Computed values

compound, space group, case, functional, result, measured
PdPt, P4/nmm, 2 + 2 superlattice, GGA-PBEsol, free-carrier plasma energy averaged over all directions 7.453 eV; in-plane Drude plasma frequency 7.533 eV; c-axis Drude plasma frequency 7.290 eV; ρ_0λ averaged over transport directions 4.072 10⁻¹⁶ Ω m²; (ρλ)_ab 3.995 10⁻¹⁶ Ω m²; c-axis resistivity scaling figure of merit (ρ_0λ) 4.234 10⁻¹⁶ Ω m², -
Pt (platinum), -, -, DFT-LDA, free-carrier plasma energy averaged over all directions 8.520 eV; ρ_0λ averaged over transport directions 3.547 10⁻¹⁶ Ω m², plasma energy 5.1 eV